Simulation summary

formula & case & functional & remark & result \\
\hline
bare Mo(110) & reaction MoCl5 → MoCl4* + Cl* at a full inhibitor layer of CF3C2H4SH (bound by CF3C2H4SH → C3H4SF3* + ½ H2; 5.9 per nm²), 1.54 nm² cell, gas at 10 Pa & transition-state theory on r2SCAN+rVV10 & not checked against measurements; from a constrained structure, not a true saddle; the final products' energy is unknown; the top may be a constrained point on the way into the layer; with estimated vibrations & log10 of net reaction events per site per second at 250 °C, disregarding competing reactions -43.9; log10 of net reaction events per site per second at 400 °C, disregarding competing reactions -34.4; log10 of net reaction events per site per second at 550 °C, disregarding competing reactions -28.2 \\
OH-terminated amorphous HfO$_2$ (6.7 OH nm⁻²) & reaction [C4H9S]* + Y(MeCp)3 → MeCp* + [C4H9S]Y(MeCp)2 (Y(MeCp)3 = tris(methylcyclopentadienyl)yttrium) at a full inhibitor layer of butanethiol (bound by BuSH + OH* → C4H9S* + H2O; 3.3 per nm²), A = 1.19 nm², P = 10 Pa & transition-state theory on HSE06-D3(BJ)//r2SCAN+rVV10 & not checked against measurements; crowded by its periodic images; from a constrained structure, not a true saddle; in the adsorbed product the ligand only bridges to the surface; one patch of a glass that a learned potential made; with estimated vibrations & log10 of net reaction events per site per second at 150 °C, disregarding competing reactions -8.4; log10 of net reaction events per site per second at 250 °C, disregarding competing reactions -7.2; log10 of net reaction events per site per second at 350 °C, disregarding competing reactions -6.6 \\
clean (110) surface of tungsten & reaction C8H17S* → C8H17* + S* at a full inhibitor layer of 1-octanethiol (bound by OctSH → C8H17S* + ½ H2; 6.1 per nm²), slab cell with a surface area of 1.48 nm² & optB88-vdW//r2SCAN+rVV10 & r2SCAN+rVV10 missed its lab check on layers' densities and losses & barrier height 0.62 eV \\
clean TiN(100) surface & reaction [C5H4N]* + Mo(CO)6 → [C5H4N]Mo(CO)5* + CO at a full inhibitor layer of pyridine (bound by pyridine → C5H4N* + ½ H2; 4.5 per nm²), less one molecule per cell,, A = 1.78 nm², P = 10 Pa & transition-state theory on rev-vdW-DF2//r2SCAN+rVV10 & not checked against measurements; from a constrained structure, not a true saddle; its electronic state is in doubt; the final products' energy is unknown; with estimated vibrations & log10 of net reaction events per site per second at 150 °C, disregarding competing reactions -48.0; log10 of net reaction events per site per second at 250 °C, disregarding competing reactions -39.2; log10 of net reaction events per site per second at 350 °C, disregarding competing reactions -33.2 \\
clean (0001) surface of ruthenium & reaction [C9H15N2]* + HfCl4 → Cl* + [C9H15N2]HfCl3* at a full inhibitor layer of 1,3-diisopropylimidazol-2-ylidene (bound by IiPr → C9H15N2* + ½ H2; 1.9 per nm²), A = 1.57 nm², P = 10 Pa & transition-state theory on rev-vdW-DF2//r2SCAN+rVV10 & not checked against measurements; with estimated vibrations & log10[k(250 °C)/s⁻¹] for the adsorbed precursor state reacting -8.0 \\
OH-terminated amorphous Al$_2$O$_3$ (7.2 OH nm⁻²) & tetrakis(dimethylamido)molybdenum adsorbed on a full inhibitor layer of acetic acid (bound by AcOH + OH* → C2H3O2* + H2O; 5.4 per nm²), slab cell with a surface area of 1.11 nm² & r2SCAN+rVV10 & not checked against measurements; one patch of a glass that a learned potential made; the reference layer relaxed to a lower form; the slab has a lower form & ΔE$_{ads}$ for the molecularly adsorbed state (negative = stable) -0.61 eV \\
α-cristobalite SiO$_2$(101) with a surface OCH$_3$ density of 4.9 nm⁻² & reaction OMe* + MoOCl4 → MoOCl4(OMe)* (bound by one of its O in the place of that OMe), slab cell with a surface area of 1.63 nm² & rev-vdW-DF2//r2SCAN+rVV10 & r2SCAN+rVV10 missed its lab check on barriers; an unconfirmed saddle & E$_a$ from the adsorbed state 1.21 eV; TS energy relative to separated reactants 0.70 eV \\
bare Cu(111) & reaction MoO2(acac)2 → MoO(acac)2* + O* (MoO2(acac)2 = bis(acetylacetonato)dioxomolybdenum), 1.48 nm² cell, gas at 10 Pa & transition-state theory on rev-vdW-DF2//r2SCAN+rVV10 & this method missed its lab check on sticking probabilities; the path was followed in a higher electronic state; the product can fall back, so it assumes a further step that takes 1 s; with estimated vibrations & log10 of net reaction events per site per second at 150 °C, disregarding competing reactions -12.0; log10 of net reaction events per site per second at 250 °C, disregarding competing reactions -12.4; log10 of net reaction events per site per second at 350 °C, disregarding competing reactions -13.1; log10 of net reaction events per site per second at 450 °C, disregarding competing reactions -13.6 \\